Simulation summary

trigonal Co₂Rh [P3̄m1, No. 164] | PBE | density 9.980 g/cm³ | mean distance to the nearest neighbour 2.507 Å | lattice constant a 2.606 Å | lattice constant c 6.245 Å | mean distance from the Rh site to its 12 nearest neighbours 2.615 Å